Simulation summary

Crystal & Space group & System & Method & me* [m_e] & lab value \\
\hline
CuGeAsS & Pca2_1 & carriers: electrons & HSE06 with spin-orbit coupling where it matters, over all directions & 0.46 & - \\
SnIn2MgAs4 & I-42m & - & HSE06 with spin-orbit coupling where it matters, over all directions & 0.07 & - \\
AuCsTe & Pmma & - & HSE06 with spin-orbit coupling where it matters, over all directions & 0.32 & - \\
Hg3SbI2Cl & Pm & - & r²SCAN+rVV10, without spin-orbit coupling & 0.15 & - \\
CdAg2GeTe4 & I-4 & - & HSE06 with spin-orbit coupling where it matters, over all directions & 0.09 & - \\
Zn2TeSe & P-4m2 & - & r²SCAN+rVV10, without spin-orbit coupling, over all directions & 0.14 & - \\
Cd2TeSe & P-4m2 & - & r²SCAN+rVV10, without spin-orbit coupling, over all directions & 0.10 & - \\
Zr3SiO8 & I-42m & - & DFT (r2SCAN) & 1.89 & - \\
In2Te2Se & Cc & - & DFT (r2SCAN) & 0.19 & - \\
BeTl2GeTe4 & I-42m & - & HSE06 with spin-orbit coupling where it matters, over all directions & 0.72 & - \\
diamond-cubic Ge & - & - & DFT (r2SCAN) & 0.06 & electron mass 1.64 m_e (heavy electrons (larger of two masses)) \\
rock-salt PbTe & Fm-3m & carriers: electrons & HSE06 with spin-orbit coupling where it matters, over all directions & 0.05 & electron mass 0.21 m_e (halite, density-of-states) \\